Calculated properties

gas-phase abstraction Ir(MeCp)(cod) + OH → Ir(cyclo[C(CH2)CHCHCHCH])(cod) + H2O, cod: 1,5-cyclooctadiene by ωB97X-D3(BJ) → d(C-H) for the reacting bond of reactant 1 1.10 angstrom, first-reactant Mayer bond order for the C–H bond that undergoes reaction 0.96, Hirshfeld charge of Ir in the first reactant 0.19 e, Hirshfeld partial charge on C at the reaction center of the first reactant -0.11 e
β-ZrF₄(100) bearing one additional ZrF₄ unit, reaction Zr(NMe2)* + F* + HNMe2(g) → Zr(NMe2)2* + HF(g) at the added Zr atom (originally bonded to 6 F), 1.54 nm² cell by HSE06-D3(BJ)//r²SCAN+rVV10 (remark: not checked against measurements; a state may be metastable) → ΔE of ligand uptake 0.95 eV
polar orthorhombic HfO₂ (space group Pca2₁), (101) film at -1% biaxial strain, uniform polarization reversal with oxygen crossing the cation planes, through Pbcm by r2SCAN (remark: not checked against measurements) → energy barrier to polarisation reversal, ΔEb 174.0 meV per formula unit, spontaneous polarisation along c, taken as half the switched charge 68.6 μC/cm2
gas-phase dissociative electron attachment e⁻ + BMe(OH2) → B(OH2)⁻ (as loosely held pieces) + CH3 by CCSD(T)//ωB97X-D3(BJ) (remark: not checked against measurements) → thermochemical threshold Eth(0 K) -1.79 eV
gas-phase reaction [PbF2]2 → 2 PbF2 by ωB97M-V//PBE0-D3(BJ) (remark: not checked against measurements) → dissociation enthalpy at 298 K 176.4 kJ/mol, Gibbs free energy of reaction at 298 K and 1 bar 127 kJ/mol, Gibbs free energy of reaction at 500 K and 1 bar 91 kJ/mol, Gibbs free energy of reaction at 700 K and 1 bar 57 kJ/mol
amorphous In-Zn oxide (In:Zn = 1:3), Zn atom (bonded to 3 O; to 4 O without the defect; 2.98 Å from the defect) at interstitial H (charge -1; as a hydroxyl; nearest metals In at 2.3 Å, Zn at 2.4 Å, Zn at 2.6 Å, In at 2.7 Å and Zn at 2.7 Å) by HSE06 on r²SCAN geometries (remark: such values missed their lab check; a learned potential made the glass; it may ionize in a larger cell; metals trap two of the electrons, and in HSE06 such forms are almost never as stable as charge +1) → ⁶⁷Zn NMR quadrupolar coupling parameter C_Q 20.6 MHz
clean Ir(111), Cl atom (bonded to 3 Ir of the surface) of reacted HCl (split into Cl (on Ir) and H (on Ir)), coverage 0.98 per nm² by RPBE ΔSCF on r²SCAN+rVV10 geometries (remark: not checked against measurements; other products may be lower) → chemical shift of the chlorine 2p3/2 binding energy relative to chlorine bonded to hydrogen in HCl vapour, corrected by adding the work function of the adsorbate-free surface -3.15 eV
cubic diamond (carbon), point defect Sr_C, charge -1, 1 unpaired electron, no free-carrier scattering, 1e20 defects/cm³ by r²SCAN + T-matrix and Boltzmann transport (remark: this method missed its lab check on dopants that give free carriers; leaves out scattering by the defect's spin or reorientation; its structure depends on the supercell's size) → κ_lat at 300 K with boundary scattering (L = 20 nm) 58.3 W/mK, κ_lat at 300 K with boundary scattering (L = 100 nm) 145 W/mK, κ_lat at 300 K with boundary scattering (L = 1000 nm) 251 W/mK